Computed values

Calculations on monoclinic SmInS3 in P21/m with r²SCAN yield a r2SCAN λ_ep at 0.1 e⁻/atom doping of 1.00, a logarithmic average phonon frequency ω_log at a doping of 0.1 electrons per atom in r2SCAN of 14.3 meV, an anisotropic T_c at a doping of 0.1 electrons per atom (r2SCAN) of 12.6 K and a r2SCAN superconducting transition temperature at a doping of 0.1 electrons per atom of 11.6 K. With r²SCAN, we obtain for rock-salt InN in Fm-3m a r2SCAN λ_ep at 0.1 e⁻/atom doping of 0.27, a logarithmic average phonon frequency ω_log at a doping of 0.1 electrons per atom in r2SCAN of 45.9 meV, an anisotropic T_c at a doping of 0.1 electrons per atom (r2SCAN) of 0.0 K and a r2SCAN superconducting transition temperature at a doping of 0.1 electrons per atom of 0.0 K. Experimentally, InN (P63mc) has a superconducting temperature of 3 K. Calculations on orthorhombic Sc2Se3 in Fddd with r²SCAN yield a r2SCAN λ_ep at 0.1 e⁻/atom doping of 0.22, a logarithmic average phonon frequency ω_log at a doping of 0.1 electrons per atom in r2SCAN of 18.6 meV, an anisotropic T_c at a doping of 0.1 electrons per atom (r2SCAN) of 0.0 K and a r2SCAN superconducting transition temperature at a doping of 0.1 electrons per atom of 0.0 K. Calculations on Bi3AsTe3 in P21/m with r²SCAN yield a r2SCAN λ_ep at 0.1 e⁻/atom doping of 0.81, a logarithmic average phonon frequency ω_log at a doping of 0.1 electrons per atom in r2SCAN of 6.0 meV, an anisotropic T_c at a doping of 0.1 electrons per atom (r2SCAN) of 3.7 K and a r2SCAN superconducting transition temperature at a doping of 0.1 electrons per atom of 3.3 K. With r²SCAN, we obtain for hexagonal Bi2Ge2Te5 in P-3m1 a r2SCAN λ_ep at 0.1 e⁻/atom doping of 1.21, a logarithmic average phonon frequency ω_log at a doping of 0.1 electrons per atom in r2SCAN of 5.6 meV, an anisotropic T_c at a doping of 0.1 electrons per atom (r2SCAN) of 6.8 K and a r2SCAN superconducting transition temperature at a doping of 0.1 electrons per atom of 6.6 K.